DFT results

TiRh2 (space group Cmmm) was studied in BEEF-vdW, where its atomic volume equals 14.7 Å3/atom.

Ga3Al2P2Sb3 (space group R3m) (+1% biaxial strain in the (0001) plane, other dimensions held) was studied in mTASK, where its calculated smallest direct gap equals 1.586 eV.

Within LDA, TaNb2C3 (space group P-62c) is found to have a mean density of states in a window of roughly ±0.4 eV centred on EF of 0.619 states/eV per atom.

Within r2SCAN+D3(BJ), ScMo5 (space group C2/m) (at 12 GPa) is found to have a calculated band gap Eg of 0.00 eV.

Within AM05, BSiPN4 (space group R3) (remark: doubtful: it includes the strain energy of another functional's geometry) is found to have an E_f of -0.86 eV atom⁻¹.

BaSr2As2 (space group P-3m1) was studied in N12, where its atomic volume equals 35.4 Å3/atom.

L21 MnCo2Si was studied in AM05, where its mean density of states in a window of roughly ±0.2 eV centred on EF equals 0.306 states/eV per atom, its average Fermi velocity equals 5.081 10⁵ m/s, its spin polarization ratio near the Fermi energy equals 92.19 % and its largest local spin magnetic moment μ_spin equals 2.926 μ_B. As measured, MnCo2Si (Fm-3m) has an ordered moment of 3.6 μB (L21, for Mn).

ordered As2Se1.5Te1.5 (space group Cm) (-2% biaxial strain in the (100) plane) was studied in GW (G₀W₀@r2SCAN), where its calculated band gap Eg equals 0.79 eV. Experiment gives unstrained As2Se1.5Te1.5 (alloy, amorphous) an optical gap of 0.94 eV (optical absorption edge).

Hg3S2Se (space group Immm) (on the lattice of Cd3S2Se) was studied in r2SCAN (remark: without LO-TO splitting), where its top zone-centre optical mode equals 226 1/cm.

Within MS2, BaSr2Zn (space group P4mm) (remark: doubtful) is found to have an average Fermi velocity of 2.838 10⁵ m/s.

Within HISS, Ga4AlAs3N2 (space group C2) is found to have an atomic volume of 16.9 Å3/atom.

Ca2MgIn3Zn6 (space group I4mm) was studied in PBEsol (remark: doubtful: the cell and its end members may not have kept one structure), where its energy relative to the composition-weighted average of CaMg2Zn3 and CaIn2Zn3 in their P4/mmm forms equals 0.382 meV/atom.